[r2SCAN+D3(BJ)-ATM] Sc4In3AlN8 in Pmm2, point defect C_N (site 3 of 6), 1/16 substitution: calculated widest gap near the Fermi level = 0.543 eV, calculated gap between filled and empty levels = 0.000 eV